formula; symmetry; system; method; remark; substitution energy [eV]
hexagonal WC; P-6m2, hexagonal; substitutional iron impurity at the tungsten site, 1/18 substitution; DFT (r2SCAN); -; 2.59
Ag2Cu; P-3m1, trigonal; substitutional nickel impurity at the silver site (site 2 of 3), 1/24 substitution; BEEF-vdW; doubtful: it includes the strain energy of another functional's geometry; 0.63